Calculated properties

## Sc4Bi3Se (Cmmm)
PBEsol with spin–orbit coupling results
phonon energy ħω below which 50% of the resistivity ρ(77 K) arises: 14 meV

## BiIn3Te2 (I4/mmm, tetragonal)
DFT-r2SCAN results
phonon energy ħω below which 50% of the resistivity ρ(77 K) arises: 8.2 meV